r²SCAN run on ordered W0.5Mo0.5S2, atomically thin sheet finished: electron band mass = 0.38 m_e
PBE run on Zn7S3Se2Te2 [Imm2] finished: electron band mass = 0.11 m_e